DFT results

## Cd6HgS3Te4 (R3m), point defect V_Te^0 (site 2 of 4), 42 atoms per supercell
r²SCAN0 results
computed widest gap in the density of states around E_F: 1.477 eV
computed highest occupied to lowest unoccupied eigenvalue gap: 1.477 eV